Computed values

Formula, Symmetry, Theory, Quadrupole coupling size (Ge) [MHz], Highest NQR line (Ge) [MHz], Field gradient Vzz (O) [×10²¹ V/m²], Field gradient's asymmetry (O), Quadrupole coupling size (O) [MHz], Highest NQR line (O) [MHz]
CrGeOS, Amm2, r2SCAN+rVV10, 14.2, 2.36, -6.91, 0.88, 4.28, 1.15